Calculated properties

## wurtzite GaN with 8.33% Sr and 8.33% Ge on the cation sublattice, fully relaxed, single Ga₄₀Sr₄Ge₄N₄₈ SQS
r2SCAN+rVV10 results
remark: not checked against measurements
ε11^S (static, ⊥ c): 10.44
static dielectric tensor component ε33 at fixed strain: 11.87

## rutile-phase TiO₂ containing 2 Er in place of Ti and 1 vacant O site per 12 formula units, minimum-energy configuration among those sampled, fully optimized, Pm symmetry, axes as in undistorted rutile, ordered a ≤ b
PBEsol results
remark: not checked against measurements; the rutile cell can't hold a distortion that may lower it; its symmetry isn't settled
cell parameter a: 4.688 Å
length of lattice vector b: 4.688 Å
unit cell parameter c: 3.063 Å
Vf.u.: 33.57 Å^3
maximum angular distortion of the unit cell from 90°: 4.2 deg